Calculated properties

r2SCAN+rVV10 with HSE06 band edges predicts that a film of Hf2S(10-10) (P6_3/mmc) on Te2SO7(010) (Pmn2_1) (remark: this method failed a lab check: a barrier's change between two metals on one substrate) has an n-type Schottky barrier height of 2.44 eV and a p-type Schottky barrier height of 2.39 eV.
a dielectric-dependent hybrid with spin–orbit coupling gives KTaO3/KTa0.25Sb0.75O3 on NaTaO3(001) (remark: this method failed a lab check: barrier for electrons) a conduction band step from KTaO3 to KTa0.25Sb0.75O3 of -0.518 eV.
r2SCAN+rVV10 with HSE06 band edges gives a MoS2(0001) (R3m)/SnO2(100) (P4_2/mnm) heterostructure, lattice match 2 a valence band step from SnO2 to MoS2 of 3.02 eV and a conduction band step from SnO2 to MoS2 of 1.58 eV.
r2SCAN+rVV10 with HSE06 band edges gives Fm-3m Na2Te(111) on Pnma SrCaSi(100) a valence band step from SrCaSi to Na2Te of -2.07 eV and a conduction band step from SrCaSi to Na2Te of -0.195 eV.
r2SCAN+rVV10 gives P-3m1 CaMg2As2(10-11) on Imma Zn2SnO4(001) [spinel (100)] an ideal work of separation of 1.48 J m-2, a smallest cross-interface atomic separation of 2.00 Å and an interface dipole of -0.237 eV.
r2SCAN+rVV10 gives Im-3m Li(100) on Fm-3m Ca(100) an ideal work of separation of 0.867 J m-2, a smallest cross-interface atomic separation of 3.05 Å and a ΔΦ (Li relative to Ca) of 0.142 eV.
r2SCAN+rVV10 with HSE06 band edges predicts that F-43m AlP(110) on I41/a CaWO4(001) has a valence band step from CaWO4 to AlP of 2.95 eV and a conduction band step from CaWO4 to AlP of -0.370 eV.
HSE06 with spin–orbit coupling gives the In0.0625Al0.75Ga0.1875As/Al0.5Ga0.5As0.8125P0.1875 heterojunction grown on GaAs(001) a conduction band step from In0.0625Al0.75Ga0.1875As to Al0.5Ga0.5As0.8125P0.1875 of 0.0483 eV, a valence band step from Al0.5Ga0.5As0.8125P0.1875 to In0.0625Al0.75Ga0.1875As of -0.0442 eV, a calculated band gap of In0.0625Al0.75Ga0.1875As of 1.91 eV and a calculated band gap of Al0.5Ga0.5As0.8125P0.1875 of 1.91 eV.